monoclinic Rb2I2BrCl in Cm, #8 by DFT (PBEsol) -> lowest optical phonon at the zone centre (negative if imaginary) 22.34 cm⁻¹, mean electronic relative permittivity 3.445, long-wavelength refractive index (mean over directions) 1.856
triclinic Bi4MgO8 in P-1, #2, -1% isotropic strain within the (001) plane by HSE06 hybrid DFT -> lowest optical phonon at the zone centre (negative if imaginary) 21.17 cm⁻¹